With RPBE, we obtain for a single adatom of Mn at a step of type A (square microfacet) on Ni(111) (remark: the same calculation in r2SCAN+rVV10 missed its lab check on metal adatoms) an adatom adsorption energy at the lower step edge, referenced to the isolated atom (negative if bound) of -3.583 eV.

With RPBE, we obtain for a Bi monomer at a close-packed step on Pt(100) (remark: the same calculation in r2SCAN+rVV10 missed its lab check on metal adatoms) an adatom adsorption energy at the lower step edge, referenced to the isolated atom (negative if bound) of -4.360 eV.

Calculations on a single adatom of Ir at a step of type A (square microfacet) on Os(0001) with RPBE (remark: the same calculation in r2SCAN+rVV10 missed its lab check on metal adatoms) yield an adatom adsorption energy at the lower step edge, referenced to the isolated atom (negative if bound) of -6.942 eV.

Calculations on a single Au adatom at a B step (with a triangular microfacet) of Re(0001) with r2SCAN+rVV10 (remark: this method missed its lab check on metal adatoms) yield an adatom adsorption energy at the lower step edge, referenced to the isolated atom (negative if bound) of -4.296 eV.

Calculations on a single adatom of Cr at a step of type A (square microfacet) on Ir(111) with r2SCAN+rVV10 (remark: this method missed its lab check on metal adatoms) yield an adatom adsorption energy at the lower step edge, referenced to the isolated atom (negative if bound) of -4.715 eV.

With RPBE, we obtain for a single Sb adatom at an A step (with a square microfacet) of Au(111) (remark: not checked against measurements) an adatom adsorption energy at the lower step edge, referenced to the isolated atom (negative if bound) of -3.073 eV.

With DFT-PBEsol, we obtain for a single Hf adatom at an A step (with a square microfacet) of Ag(111) (remark: the same calculation in r2SCAN+rVV10 missed its lab check on metal adatoms; the adatom is metastable, as it's lower once it enters or rearranges the surface) an adatom adsorption energy at the lower step edge, referenced to the isolated atom (negative if bound) of -4.969 eV.

Calculations on a single W adatom at a triangular-microfacet step edge (B step) on the (111) face of Pd with r2SCAN+rVV10 (remark: this method missed its lab check on metal adatoms; the adatom is metastable, as it's lower once it enters or rearranges the surface; the slab's magnetism may be an artefact) yield an adatom adsorption energy at the lower step edge, referenced to the isolated atom (negative if bound) of -6.833 eV.

With DFT-PBEsol, we obtain for an isolated Al adatom at an Ti-alloyed A-type step edge on Al(111) (Ti in alternate edge sites) (remark: the same calculation in r2SCAN+rVV10 missed its lab check on metal adatoms; the added element's arrangement is assumed) an adatom adsorption energy at the lower step edge, referenced to the isolated atom (negative if bound) of -3.877 eV.

Calculations on a Co monomer at a close-packed step on Nb(110) with r2SCAN+rVV10 (remark: this method missed its lab check on metal adatoms; functionals disagree on its spin; the slab's magnetism may be an artefact) yield an adatom adsorption energy at the lower step edge, referenced to the isolated atom (negative if bound) of -4.696 eV.

With RPBE, we obtain for a single Ti adatom at a triangular-microfacet step edge (B step) on the (0001) face of Co (remark: the same calculation in r2SCAN+rVV10 missed its lab check on metal adatoms) an adatom adsorption energy at the lower step edge, referenced to the isolated atom (negative if bound) of -5.278 eV.

With DFT-PBEsol, we obtain for a Mg monomer at a close-packed step on Cu(100) (remark: the same calculation in r2SCAN+rVV10 missed its lab check on metal adatoms) an adatom adsorption energy at the lower step edge, referenced to the isolated atom (negative if bound) of -2.449 eV.

With DFT-PBEsol, we obtain for a single adatom of Mn at a step of type A (square microfacet) on Ru(0001) (remark: the same calculation in r2SCAN+rVV10 missed its lab check on metal adatoms) an adatom adsorption energy at the lower step edge, referenced to the isolated atom (negative if bound) of -4.839 eV.

With DFT-PBEsol, we obtain for a Zr monomer at a close-packed step on Ta(110) (remark: the same calculation in r2SCAN+rVV10 missed its lab check on metal adatoms) an adatom adsorption energy at the lower step edge, referenced to the isolated atom (negative if bound) of -7.379 eV.

With r2SCAN+rVV10, we obtain for an Ag monomer at a close-packed step on Rh(100) (remark: this method missed its lab check on metal adatoms; the program warned about an electronic state; the slab's magnetism may be an artefact) an adatom adsorption energy at the lower step edge, referenced to the isolated atom (negative if bound) of -3.523 eV.